Within r2SCAN, Hg5SSeTe3 (Cm) is found to have a density of 7.728 g/cm³, a mean distance to the nearest neighbour of 2.702 Å, a lattice constant a of 23.38 Å, a lattice constant b of 4.502 Å, a lattice constant c of 6.346 Å and a β of the conventional cell of 105.7 °.
Mg2SiGeO6 (C2/m) was studied in r2SCAN, where its density equals 4.738 g/cm³, its mean distance to the nearest neighbour equals 1.871 Å, its lattice constant a equals 9.211 Å, its lattice constant b equals 2.748 Å, its lattice constant c equals 6.795 Å and its β of the conventional cell equals 91.41 °.
Within r2SCAN, WHfCS (P-6m2) is found to have a density of 12.16 g/cm³, a mean distance to the nearest neighbour of 2.302 Å, a lattice constant a of 3.329 Å, a lattice constant c of 11.56 Å and a mean distance from the W site to its 3 nearest neighbours of 2.152 Å.
SnCGe2 (P-4m2) was studied in PBEsol, where its density equals 5.966 g/cm³, its mean distance to the nearest neighbour equals 2.216 Å, its lattice constant a equals 3.556 Å, its lattice constant c equals 6.074 Å and its mean distance from the C site to its 4 nearest neighbours equals 2.066 Å.
LaGe2Al2 (I4/mmm) was studied in r2SCAN, where its density equals 5.448 g/cm³, its mean distance to the nearest neighbour equals 2.718 Å, its lattice constant a equals 4.102 Å, its lattice constant c equals 12.25 Å and its mean distance from the Ge site to its 5 nearest neighbours equals 2.663 Å.
Within r2SCAN, HfLaP2 (R-3m) is found to have a density of 7.142 g/cm³, a mean distance to the nearest neighbour of 2.742 Å, a lattice constant a of 3.925 Å, a lattice constant c of 19.84 Å and a mean distance from the La site to its 6 nearest neighbours of 2.949 Å.
TaScO2 (R3m) was studied in PBEsol, where its density equals 9.752 g/cm³, its mean distance to the nearest neighbour equals 2.212 Å, its lattice constant a equals 2.889 Å, its lattice constant c equals 18.22 Å and its mean distance from the O site to its 6 nearest neighbours equals 2.258 Å.
Within r2SCAN+D3(BJ), GeTe (Cmcm) is found to have a density of 5.382 g/cm³, a mean distance to the nearest neighbour of 2.556 Å, a lattice constant a of 3.937 Å, a lattice constant b of 14.76 Å, a lattice constant c of 4.252 Å and a mean distance from the Ge site to its 4 nearest neighbours of 2.556 Å. Experimentally, GeTe (rhombohedral, low-temperature, R3m) has a density of 6.2 g/cm³ (experimental density).
Within r2SCAN, MoPdZn2 (P4/mmm) is found to have a density of 9.687 g/cm³, a mean distance to the nearest neighbour of 2.666 Å, a lattice constant a of 2.749 Å, a lattice constant c of 7.557 Å and a mean distance from the Mo site to its 12 nearest neighbours of 2.773 Å.
Within r2SCAN, Ta2Hf2C3 (I4/mmm) is found to have a density of 13.56 g/cm³, a mean distance to the nearest neighbour of 2.205 Å, a lattice constant a of 4.561 Å, a lattice constant c of 8.890 Å and a mean distance from the Ta site to its 4 nearest neighbours of 2.252 Å.
CuPdS2 (Pmna) was studied in r2SCAN, where its density equals 5.294 g/cm³, its mean distance to the nearest neighbour equals 2.299 Å, its lattice constant a equals 6.075 Å, its lattice constant b equals 4.825 Å, its lattice constant c equals 5.009 Å and its mean distance from the Pd site to its 4 nearest neighbours equals 2.329 Å.
MoSnS4 (Pm) was studied in r2SCAN+D3(BJ), where its density equals 4.623 g/cm³, its mean distance to the nearest neighbour equals 2.444 Å, its lattice constant a equals 6.183 Å, its lattice constant b equals 3.369 Å, its lattice constant c equals 6.283 Å and its β of the conventional cell equals 109.8 °.
Within r2SCAN, Al2BiScO6 (R3) is found to have a density of 6.444 g/cm³, a mean distance to the nearest neighbour of 1.955 Å, a lattice constant a of 5.229 Å, a lattice constant c of 13.19 Å, a mean distance from Bi to its 6 nearest neighbours of 2.379 Å and a mean distance from Sc to its 6 nearest neighbours of 2.169 Å.
PbGeSi8 (R3m) was studied in r2SCAN, where its density equals 3.808 g/cm³, its mean distance to the nearest neighbour equals 2.385 Å, its lattice constant a equals 3.952 Å, its lattice constant c equals 48.79 Å and its mean distance from the Pb site to its 4 nearest neighbours equals 2.578 Å.
CdSe (P6_3/mmc) was studied in PBEsol, where its density equals 6.997 g/cm³, its mean distance to the nearest neighbour equals 2.832 Å, its lattice constant a equals 3.993 Å, its lattice constant c equals 6.580 Å and its shortest distance from Cd to another atom equals 2.832 Å. When CdSe (P63mc) is measured, the density is 5.74 g/cm³ (300 K).
PbWF6 (R-3) was studied in PBEsol, where its density equals 5.889 g/cm³, its mean distance to the nearest neighbour equals 2.020 Å, its lattice constant a equals 5.512 Å, its lattice constant c equals 16.24 Å and its mean distance from the W site to its 6 nearest neighbours equals 1.955 Å.
SiSO (I2_12_12_1) was studied in r2SCAN, where its density equals 2.283 g/cm³, its mean distance to the nearest neighbour equals 1.795 Å, its lattice constant a equals 4.762 Å, its lattice constant b equals 5.661 Å, its lattice constant c equals 8.219 Å and its mean distance from S to its 2 nearest neighbours equals 2.113 Å.
Within r2SCAN, CGe9Si2 (P3m1) is found to have a density of 4.867 g/cm³, a mean distance to the nearest neighbour of 2.322 Å, a lattice constant a of 3.855 Å, a lattice constant c of 19.14 Å and a mean distance from the C site to its 4 nearest neighbours of 2.229 Å.
CdZn3Ca4Si4 (Imm2) was studied in r2SCAN, where its density equals 3.705 g/cm³, its mean distance to the nearest neighbour equals 2.681 Å, its lattice constant a equals 4.258 Å, its lattice constant b equals 16.53 Å, its lattice constant c equals 7.402 Å and its mean distance from Zn to its 3 nearest neighbours equals 2.442 Å.
AlGa3N2As2 (R3m) was studied in r2SCAN, where its density equals 5.165 g/cm³, its mean distance to the nearest neighbour equals 2.074 Å, its lattice constant a equals 3.590 Å, its lattice constant c equals 35.78 Å and its mean distance from the As site to its 4 nearest neighbours equals 2.360 Å.
HfV3CN2 (Imm2) was studied in r2SCAN, where its density equals 8.208 g/cm³, its mean distance to the nearest neighbour equals 2.005 Å, its lattice constant a equals 4.247 Å, its lattice constant b equals 4.312 Å, its lattice constant c equals 8.205 Å and its mean distance from the V site to its first shell of neighbours equals 2.097 Å.
Within r2SCAN, GaAlAu2Mg2 (P-4m2) is found to have a density of 7.540 g/cm³, a mean distance to the nearest neighbour of 2.675 Å, a mean distance from Ga to its 4 nearest neighbours of 2.702 Å and a mean distance from Al to its 4 nearest neighbours of 2.662 Å.
Within PBEsol, ordered Sc0.6Ga0.4N (C2/m) is found to have a density of 5.448 g/cm³, a mean distance to the nearest neighbour of 2.163 Å, a lattice constant a of 10.14 Å, a lattice constant b of 3.106 Å, a lattice constant c of 7.589 Å and a β of the conventional cell of 118.6 °.
Within r2SCAN, Mo2TaZr (Fm-3m) is found to have a density of 11.02 g/cm³, a mean distance to the nearest neighbour of 2.832 Å, a lattice constant a of 6.539 Å and a mean distance from the Mo site to its 8 nearest neighbours of 2.832 Å.